Compound	Theory	Remark	Activation barrier from the adsorbed reactant [eV]
CH3C(CH2)(CH3)N* → CH3C(CH2)CH3* + N* on Mo(321)	rev-vdW-DF2	this method missed its lab check	0.90
SiF3* → SiF2* + F* on Ru(0001)	optB88-vdW//rev-vdW-DF2	the same calculation in rev-vdW-DF2 missed its lab check	1.12